{"compound": "SnZrO3", "space_group": "P4mm, tetragonal", "method": "DFT-PBEsol", "hole mass (harmonic mean over directions) [m_e]": 0.502, "highest zone-centre vibration of the computed cell [cm⁻¹]": 800.9}
{"compound": "Hg2Zn3Se5", "space_group": "Imm2, orthorhombic", "method": "DFT (r2SCAN)", "hole mass (harmonic mean over directions) [m_e]": 0.166}
{"compound": "Ra2Mg2SbPH2", "space_group": "Pm, monoclinic", "method": "DFT-PBEsol", "hole mass (harmonic mean over directions) [m_e]": 0.670, "energy of mixing from RaMgPH and RaMgSbH in the P3m1 structure [meV/atom]": 8.505}
{"compound": "Cd5HgS3Se3", "space_group": "Cm, monoclinic", "method": "GLLB-SC", "hole mass (harmonic mean over directions) [m_e]": 0.308}
{"compound": "MgHgTe2", "space_group": "Pmn2_1, orthorhombic", "method": "DFT (r2SCAN)", "hole mass (harmonic mean over directions) [m_e]": 0.431}
{"compound": "W5S7Se3", "space_group": "Cm", "system": "sheet, 1 layer", "method": "rVV10", "hole mass (harmonic mean over directions) [m_e]": 0.445}
{"compound": "Hf3PtS8", "space_group": "P2/m, monoclinic", "system": "nanosheet, 2-layer stack", "method": "DFT (r2SCAN)", "hole mass (harmonic mean over directions) [m_e]": 0.505}
{"compound": "In2TeSe", "space_group": "P2/m, monoclinic", "method": "r2SCAN+rVV10", "hole mass (harmonic mean over directions) [m_e]": 0.184}